When phosphorus substituting for vanadium in palmierite-type V<sub>2</sub>Sr<sub>3</sub>O<sub>8</sub> (1-in-8 replacement) is calculated with DFT-LDA, the theoretical largest E<sub>g</sub> near the Fermi energy is 3.597 eV and the theoretical E<sub>LUMO</sub> − E<sub>HOMO</sub> is 3.597 eV. Experiment gives undoped V2Sr3O8 (rhombohedral, R-3m) an optical gap of 3.85 eV (fundamental absorption boundary, optical absorption).